Computed values

* Mg6InSn in P4/mmm, #123: r2SCAN intrinsic resistivity at 300 K 7.9 uOhm cm
* SrAl2TiO6 in R-3, #148: rigid-ion Morse (force field) bulk modulus K 104 GPa